Calculated properties

Formula	Space group	System	Functional	Remark	Result
Sc3AuGa2	P4/mmm	(110) surface, 7.2 Å film	PET-OMat-S (machine-learned potential)	-	surface energy σ 1.09 J/m^2
(100) Hf8Sn surface	I4/mmm	9.5 Å thin film	DFT-PBEsol	-	vacuum work function 3.63 eV
Al3In4P7	R3m	neutral vacant indium site (Va_In) (site 4 of 4), 42-atom simulation cell	DFT-HSE06	doubtful: the moment doesn't fit the electron count, so bands are partly filled on this k-mesh	calculated widest gap in the density of states around EF 0.754 eV; calculated energy separation between the highest filled and lowest empty states 0.000 eV; cell spin magnetic moment 0.500 Bohr magnetons; largest on-site spin moment 0.347 Bohr magnetons
NiCN2	Cmcm	neutral Ni vacancy, 32-atom cell	DFT-PBEsol	doubtful	cell spin magnetic moment 0.453 Bohr magnetons; largest on-site spin moment 0.958 Bohr magnetons